crystal  space group  case  functional  result
GeMn$_{2}$  P6$_{3}$/mmc, No. 194  (10-10) slab, 3.6-Å-thick slab  r2SCAN+SOC  calculated bandgap 0.00 eV
CaIn$_{7}$Pd$_{2}$  I4/mmm, No. 139  (100) slab, 6.9-Å-thick slab  DFT-HSE06  workfunction 3.91 eV